Formula, Space group, System, Functional, ΔE_sub [eV]
Cu2HgSnTe4, "I-42m, tetragonal", "Mo_Hg defect, sublattice concentration 1/4", r2SCAN, 1.8